First-principles data

Task: estimate the r2SCAN meta-GGA result for Co_Si at the (110) twin boundary of MnP-type NiSi (substituting on the most open Si site, one solute atom per 0.68 nm²) (remark: not checked against measurements).
Answer: segregation energy from substitutional solution in the NiSi bulk (negative when the solute is bound) -0.02 eV